Simulation summary

r2SCAN+rVV10 predicts that VKCl6 in #82 has a maximum acousto-optic figure of merit M_2 for longitudinal waves of 1480.88 10⁻¹⁵ s³/kg, a largest Brillouin scattering figure of merit n⁷p²/ρv of 10233 10⁻⁹ m² s/kg and a mean refractive index change per unit pressure of 172.42 10⁻³ per GPa.